reaction Co(acac)3* → Co(CH3C(O)CHC(CH2)O)(acac)2* + H* on Co/Si-terminated CoSi(100) precovered with 2.6 CH3 per nm², 1.56 nm² cell, acac: acetylacetonate; harmonic transition-state theory on RPBE//rev-vdW-DF2 (remark: any barrier to entering the layer is left out; may be too fast, as any rise to the separated fragments isn't counted); log10 of the reaction probability per collision from the gas (300 °C, if the layer doesn't block it): -29.8
SiH2Cl2* → SiHCl2* + H* over Si-terminated Mo3Si(110) in the presence of 3.0 CO per nm², 1.35 nm² surface supercell; harmonic transition-state theory on rev-vdW-DF2 (remark: this method missed its lab check on clean surfaces' barriers); log10 of the reaction probability per collision from the gas (300 °C, if the layer doesn't block it): 0.0
the reaction Mo((CH3)3CN)2(N(CH3)2)2* → Mo((CH3)3CN)2(CH3NCH2)(N(CH3)2)* + H* on Mo(321) precovered with 1.8 (CH3)3CN per nm², 1.67 nm² cell; harmonic transition-state theory on rev-vdW-DF2 (remark: this method missed its lab check on clean surfaces' barriers; may be too fast, as any rise to the separated fragments isn't counted); log10 of the reaction probability per collision from the gas (300 °C, if the layer doesn't block it): 0.0
reaction Ru(cymene)(chd)* → Ru(cymene)* + chd* on Ru(0001) precovered with 5.7 NH per nm², 1.59 nm² cell, chd: 1,3-cyclohexadiene, cymene: p-cymene; harmonic transition-state theory on RPBE//rev-vdW-DF2 (remark: the barrier may be too high, as the path starts above the reactants' lowest state; may be too fast, as any rise to the separated fragments isn't counted); log10 of the reaction probability per collision from the gas (300 °C, if the layer doesn't block it): -38.5